Computed values

[r²SCAN] rhombohedral Zr2Ti2CN3 (R3m), neutral missing Ti atom (V_Ti) (next to 6 N), 32-atom simulation cell: mean outward relaxation of the nearest neighbours around the defect = 0.115 Å, max. displacement of host atoms = 0.125 Å
[rev-vdW-DF2] trigonal WMoSeTe3 (P3m1), neutral antisite Se on the Mo sublattice (Se_Mo), 24-atom simulation cell: mean outward relaxation of the nearest neighbours around the defect = 0.171 Å, max. displacement of host atoms = 0.243 Å
[GGA-PBEsol] B2 RuAl (Pm-3m), neutral Al vacancy, 32-atom cell: mean outward relaxation of the nearest neighbours around the defect = -0.068 Å, max. displacement of host atoms = 0.068 Å
[GGA-PBEsol] cubic Al3InN4 (P-43m), neutral missing In atom (V_In), 32-atom simulation cell: mean outward relaxation of the nearest neighbours around the defect = 0.032 Å, max. displacement of host atoms = 0.041 Å
[GGA-PBEsol] hexagonal WCr2P3 (P-6m2), neutral antisite W on the Cr sublattice (W_Cr), 24-atom simulation cell: mean outward relaxation of the nearest neighbours around the defect = 0.069 Å, max. displacement of host atoms = 0.072 Å
[r²SCAN] monoclinic Ga2AlSb3 (Cm), neutral antisite Ga on the Al sublattice (Ga_Al), 30-atom simulation cell: mean outward relaxation of the nearest neighbours around the defect = -0.012 Å, max. displacement of host atoms = 0.013 Å
[GGA-PBEsol] orthorhombic HfZrC2 (Pmmn), neutral missing C atom (V_C) (next to 2 Hf and 4 Zr), 32-atom simulation cell: mean outward relaxation of the nearest neighbours around the defect = 0.075 Å, max. displacement of host atoms = 0.079 Å
[PBE+D3(BJ)] monoclinic nickel phosphorus trisulfide (C2/m), neutral antisite S on the Ni sublattice (S_Ni), 30-atom simulation cell: mean outward relaxation of the nearest neighbours around the defect = 0.193 Å, max. displacement of host atoms = 0.563 Å
[GGA-PBEsol] Ga3AlO6 (Cm), neutral O vacancy (site 5 of 6), 30-atom cell: mean outward relaxation of the nearest neighbours around the defect = -0.115 Å, max. displacement of host atoms = 0.392 Å
[GGA-PBE] orthorhombic Ru2IrCuAl4 (Pmmm), neutral missing Al atom (V_Al) (next to 4 Cu and 4 Ru), 32-atom simulation cell: mean outward relaxation of the nearest neighbours around the defect = -0.086 Å, max. displacement of host atoms = 0.146 Å
[GGA-PBEsol] rhombohedral Mg2GeSiO6 (R3), neutral antisite Mg on the Ge sublattice (Mg_Ge), 40-atom simulation cell: mean outward relaxation of the nearest neighbours around the defect = 0.121 Å, max. displacement of host atoms = 0.168 Å
[GGA-PBE] trigonal GaAlN2 (P3m1), neutral missing N atom (V_N) (site 4 of 6), 48-atom simulation cell: mean outward relaxation of the nearest neighbours around the defect = -0.068 Å, max. displacement of host atoms = 0.078 Å
[GGA-PBEsol] Sr2TiTaO6 (P4/mmm), neutral Sr vacancy, 30-atom cell: mean outward relaxation of the nearest neighbours around the defect = 0.067 Å, max. displacement of host atoms = 0.107 Å
[GGA-PBE] cubic lithium bismuthide, neutral missing Li atom (V_Li) (next to 4 Bi and 4 Li), 32-atom simulation cell: mean outward relaxation of the nearest neighbours around the defect = -0.386 Å, max. displacement of host atoms = 0.797 Å
[GGA-PBEsol] orthorhombic Y2Sc2AlPN4 (Imm2), neutral missing Sc atom (V_Sc) (6-fold site), 30-atom simulation cell: mean outward relaxation of the nearest neighbours around the defect = -0.012 Å, max. displacement of host atoms = 0.577 Å
[r²SCAN] trigonal SnSi2Ge3 (P3m1), neutral antisite Sn on the Ge sublattice (Sn_Ge) (site 1 of 6), 48-atom simulation cell: mean outward relaxation of the nearest neighbours around the defect = 0.116 Å, max. displacement of host atoms = 0.144 Å
[GGA-PBEsol] LaLuO3 (P-3m1), neutral O vacancy (12-fold site), 30-atom cell: mean outward relaxation of the nearest neighbours around the defect = 0.021 Å, max. displacement of host atoms = 0.069 Å
[r²SCAN] orthorhombic Mg7ZnO8 (Cmmm), neutral antisite Zn on the Mg sublattice (Zn_Mg) (site 4 of 4), 64-atom simulation cell: mean outward relaxation of the nearest neighbours around the defect = 0.024 Å, max. displacement of host atoms = 0.026 Å
[r²SCAN] cubic Hf4CN3 (Pm-3m), neutral antisite N on the C sublattice (N_C), 32-atom simulation cell: mean outward relaxation of the nearest neighbours around the defect = 0.028 Å, max. displacement of host atoms = 0.028 Å
[GGA-PBEsol] monoclinic selenium monosulfide (C2), neutral antisite Se on the S sublattice (Se_S) (site 2 of 2), 24-atom simulation cell: mean outward relaxation of the nearest neighbours around the defect = 0.043 Å, max. displacement of host atoms = 0.058 Å
[r²SCAN] triclinic Si3GeO8 (P1), neutral antisite Ge on the Si sublattice (Ge_Si) (site 2 of 3), 24-atom simulation cell: mean outward relaxation of the nearest neighbours around the defect = 0.089 Å, max. displacement of host atoms = 0.484 Å
[GGA-PBEsol] cubic Ti2VPt (Fm-3m), neutral missing vanadium atom (Va_V), 32-atom simulation cell: mean outward relaxation of the nearest neighbours around the defect = -0.054 Å, max. displacement of host atoms = 0.054 Å
[GGA-PBE] Ge15Si (Pm), neutral Ge vacancy (site 14 of 15), 32-atom cell: mean outward relaxation of the nearest neighbours around the defect = -0.202 Å, max. displacement of host atoms = 0.427 Å
[GGA-PBE] tetragonal In2SbAs (P-4m2), neutral antisite As on the In sublattice (As_In) (next to 4 As), 32-atom simulation cell: mean outward relaxation of the nearest neighbours around the defect = -0.048 Å, max. displacement of host atoms = 0.052 Å